Computed values

Bi6RuO12 (space group P-1), (20-1) surface
functional: DFT-r2SCAN
γ_surf: 0.45 J/m^2

beta-SO3, (10-3) surface plane
functional: DFT-r2SCAN
γ_surf: 0.03 J/m^2

PbCl2-type SnCl2, (012) surface plane
functional: r2SCAN+rVV10
γ_surf: 0.25 J/m^2

W2Pt2C (space group P-3m1), (01-12) surface
functional: DFT-r2SCAN
γ_surf: 1.50 J/m^2

Sr2Sc5O9 (space group C2/m), (11-1) surface plane
functional: DFT-r2SCAN
γ_surf: 1.33 J/m^2

Zr2Fe3Co (space group R-3m), (10-17) surface plane
functional: DFT-r2SCAN
γ_surf: 2.42 J/m^2

ordered In0.5Al0.5Se (space group C2/c), (100) surface plane
functional: r2SCAN+rVV10
remark: perhaps lowered by a distortion
γ_surf: 0.19 J/m^2

Ta10Ni2Rh3 (space group Pnnm), (001) surface plane, spin-paired calculation
functional: DFT-r2SCAN
γ_surf: 2.73 J/m^2

Fe6AlGe (space group P4/mmm), (113) surface plane
functional: DFT-r2SCAN
γ_surf: 2.09 J/m^2

Be3InBP4 (space group P-43m), (211) surface plane
functional: DFT-r2SCAN
remark: perhaps lowered by a distortion
γ_surf: 0.41 J/m^2

FeAsO4 (space group P-1), (001) surface plane
functional: r2SCAN+U+rVV10
γ_surf: 0.50 J/m^2

LiAlF4 (space group P2_1/c), (011) surface plane
functional: DFT-r2SCAN
γ_surf: 0.61 J/m^2